Within rev-vdW-DF2, the reaction Ru(EtCp)(dmpd)* → Ru(CH3C(CH)CHC(CH2)CH3)(EtCp)* + H* on Ru(0001) precovered with 0.6 (EtCp) per nm² (1.59 nm² cell, dmpd: 2,4-dimethylpentadienyl) is found to have a TS C···H distance (bond cleavage) of 1.50 Å, a magnitude of the imaginary vibrational wavenumber at the saddle point, slab kept rigid of 478 cm-1, a total net Bader charge of the adsorbed species in the TS geometry of -0.32 e and a ZPE(TS) − ZPE(reactant state) of -0.25 eV.
Within rev-vdW-DF2, cyclo[C(CHCH3)CHCHCHCHCH]* + O* → cyclo[C(CHCH2)CHCHCHCHCH]* + OH* on Mo(110) is found to have a TS C···H distance (bond cleavage) of 1.61 Å, a hydrogen-oxygen distance in the activated complex (bond being formed) of 1.20 Å, a magnitude of the imaginary vibrational wavenumber at the saddle point, slab kept rigid of 1224 cm-1, a total net Bader charge of the adsorbed species in the TS geometry of -2.15 e and a ZPE(TS) − ZPE(reactant state) of -0.14 eV.
the conversion of adsorbed CCHCHC(CH)CHC and adsorbed oxygen into adsorbed CCHCHC(C)CHC and adsorbed OH on Rh(111) was studied in rev-vdW-DF2, where its TS C···H distance (bond cleavage) equals 1.41 Å, its hydrogen-oxygen distance in the activated complex (bond being formed) equals 1.28 Å, its magnitude of the imaginary vibrational wavenumber at the saddle point, slab kept rigid equals 1698 cm-1, its total net Bader charge of the adsorbed species in the TS geometry equals -1.42 e and its ZPE(TS) − ZPE(reactant state) equals -0.16 eV.